Simulation summary

r2SCAN gives Ga2Ni3Hf (space group P63/mmc, No. 194) a rigidity modulus of 72.3 GPa, an elastic modulus of 190 GPa, a Poisson's ratio of 0.32, a volumetric mass density of 10.2 g/cc, a B of 173 GPa and an elastic anisotropy index Aᵁ of 0.07.